Al(OMe)3 adsorbed on hydroxylated α-Al2O3(0001), with 15.3 bridging OH per nm², adsorbed without dissociation, 0.73/nm² by rev-vdW-DF2//r²SCAN+rVV10 (remark: not checked against measurements; counts from the monomer, though the vapour can be largely dimers) → adsorbate binding energy Eb (more negative = stronger binding) -2.46 eV
Mo(CO)6 on hydroxylated wz-ZnO(10-10) (3.0 terminal OH, 3.0 bridging OH, 3.0 H2O per nm²), adsorbed without dissociation, 0.75/nm² by rev-vdW-DF2//r²SCAN+rVV10 (remark: not checked against measurements) → adsorbate binding energy Eb (more negative = stronger binding) -0.38 eV
RuH2(PF3)4 adsorbed on the Ru(0001) surface precovered with 5.7 × 10^14 CO/cm², surface cell area 1.59 nm² by r²SCAN+rVV10//rev-vdW-DF2 (remark: the same calculation in rev-vdW-DF2 missed its lab check on clean surfaces; it may split as it lands) → adsorption energy ΔE_ads (exothermic negative) -2.55 eV
AlMe2(OiPr) adsorbed on fluorinated monoclinic HfO2(001), with 7.6 bridging F per nm², adsorbed without dissociation, 0.95/nm² by RPBE-D3//r²SCAN+rVV10 (remark: not checked against measurements; one of several forms of this termination; counts from the monomer, though the vapour can be largely dimers; the surface is metastable, as it has a lower form) → adsorbate binding energy Eb (more negative = stronger binding) -2.34 eV
N2 adsorbed on Mo(110) precovered with 7.1 NH per nm², 1.12 nm² cell by r²SCAN+rVV10//rev-vdW-DF2 (remark: the same calculation in rev-vdW-DF2 missed its lab check on clean surfaces; the layer has a lower arrangement that the search missed; the search may have missed a lower arrangement of the layer) → adsorption energy ΔE_ads (exothermic negative) -1.21 eV, change in adsorption energy relative to the clean surface (positive = weaker binding) 0.59 eV
adsorbed C6H6 on the Si-terminated (111) surface of C54-phase TiSi2 at a preadsorbed Si coverage of 17.6 atoms nm⁻², surface cell area 1.82 nm² by rev-vdW-DF2 (remark: this method missed its lab check on clean surfaces; the layer is metastable) → adsorption energy ΔE_ads (exothermic negative) -0.45 eV
CF3CHO on Ir(211) by r²SCAN+rVV10//rev-vdW-DF2 (remark: the same calculation in rev-vdW-DF2 missed its lab check) → adsorption energy ΔE_ads (exothermic negative) -2.22 eV, ΔEf [H2O(g)/CH4(g)/HF(g)/H2(g) reference] 2.95 eV
adsorbed TiBr4 on hydroxylated anatase-TiO2(001), 4.7 terminal OH/nm², adsorbed without dissociation, 0.78/nm² by HSE06-D3//r²SCAN+rVV10 (remark: not checked against measurements; the real surface's reconstruction is left out) → adsorbate binding energy Eb (more negative = stronger binding) -1.26 eV
N2 adsorbed on NiAl(110) exposing both Al and Ni atoms by rev-vdW-DF2 (remark: this method missed its lab check) → adsorption energy ΔE_ads (exothermic negative) -0.16 eV, E_form using NH3 gas and H2 gas as references 1.53 eV
CpH adsorbed on Ni/Si-terminated NiSi(010) (axes b < a < c) by r²SCAN+rVV10//rev-vdW-DF2 (remark: the same calculation in rev-vdW-DF2 missed its lab check) → adsorption energy ΔE_ads (exothermic negative) -2.72 eV, E_form using CH4 gas and H2 gas as references 4.04 eV
SiHCl3 adsorbed on Co/Si-terminated CoSi(100) by RPBE//rev-vdW-DF2 (remark: the same calculation in rev-vdW-DF2 missed its lab check; a pose with a barely broken bond is lower; some starts fell apart, so it may be short-lived) → adsorption energy ΔE_ads (exothermic negative) 0.01 eV, energy of formation from HCl(g), SiH4(g) and H2(g) -2.13 eV
pyridine adsorbed on bare β-Mo2N(001), coverage 0.69 per nm², intact by r²SCAN+rVV10 (remark: this method missed its lab check; the surface is metastable, as it has a lower form) → adsorbate binding energy Eb (more negative = stronger binding) -3.05 eV
N2H4 adsorbed on Si(100)-(2×1) with one OH and one H per dimer, all OH on the same side of the row, adsorbed without dissociation, 0.85/nm² by r²SCAN+rVV10 (remark: not checked against measurements) → adsorbate binding energy Eb (more negative = stronger binding) -0.86 eV
pyrrole adsorbed on diamond(100)-(2×1), with one H on each dimer atom, adsorbed without dissociation, 0.99/nm² by ωB97M-V//r²SCAN+rVV10 (remark: not checked against measurements) → adsorbate binding energy Eb (more negative = stronger binding) -0.44 eV
SiHBr3 on Si-terminated tetragonal MoSi2(112) by RPBE//rev-vdW-DF2 (remark: the same calculation in rev-vdW-DF2 missed its lab check) → adsorption energy ΔE_ads (exothermic negative) 0.24 eV, energy of formation from HBr(g), SiH4(g) and H2(g) -1.82 eV
adsorbed Cr(CO)6 on bare W(110), adsorbed without dissociation, 0.88/nm² by rev-vdW-DF2 (remark: the same calculation in r2SCAN+rVV10 missed its lab check; at best metastable, as a reacted form is lower in r2SCAN+rVV10) → adsorbate binding energy Eb (more negative = stronger binding) -4.48 eV
H2O on Rh(111) with 11.9 preadsorbed O atoms per nm², surface cell area 1.01 nm² by RPBE//rev-vdW-DF2 (remark: the same calculation in rev-vdW-DF2 missed its lab check on clean surfaces) → adsorption energy ΔE_ads (exothermic negative) -0.21 eV, change in adsorption energy relative to the clean surface (positive = weaker binding) -0.14 eV
EtNH2 adsorbed on hydroxylated monoclinic ZrO2(-111), with 4.5 bridging OH per nm², adsorbed without dissociation, 0.75/nm² by r²SCAN+rVV10 (remark: not checked against measurements) → adsorbate binding energy Eb (more negative = stronger binding) -1.36 eV
HCOOH on clean AlN(10-10), adsorbed without dissociation, 1.08/nm² by r²SCAN+rVV10 (remark: not checked against measurements; at best metastable, as a reacted form is lower in r2SCAN+rVV10) → adsorbate binding energy Eb (more negative = stronger binding) -2.48 eV
CH3Cl adsorbed on the Si-terminated NbSi2(10-12) surface by rev-vdW-DF2 (remark: this method missed its lab check) → adsorption energy ΔE_ads (exothermic negative) -0.42 eV, energy of formation from CH4(g), HCl(g) and H2(g) 0.43 eV
WF6 adsorbed on bare Cu2O(111), coverage 0.81 per nm², intact by ωB97M-V//r²SCAN+rVV10 (remark: not checked against measurements) → adsorbate binding energy Eb (more negative = stronger binding) -1.40 eV
CoCp2 adsorbed on bare rutile SnO2(110), adsorbed without dissociation, 0.78/nm² by RPBE-D3//r²SCAN+rVV10 (remark: not checked against measurements; a self-trapped state could be lower; the gap nearly closes, so it's sensitive to the cell and method; depends on the slab's thickness) → adsorbate binding energy Eb (more negative = stronger binding) -2.40 eV
MeSO3H adsorbed on TiN(111), with a full layer of NH in the places of the next N, coverage 1.08 per nm², intact by rev-vdW-DF2 (remark: not checked against measurements; an idealized termination; at best metastable, as a reacted form is lower in r2SCAN+rVV10) → adsorbate binding energy Eb (more negative = stronger binding) -0.67 eV
NF3 adsorbed on bare RuAl(110), coverage 1.00 per nm², intact by r²SCAN+rVV10 (remark: this method missed its lab check; at best metastable, as a reacted form is lower in r2SCAN+rVV10) → adsorbate binding energy Eb (more negative = stronger binding) -0.71 eV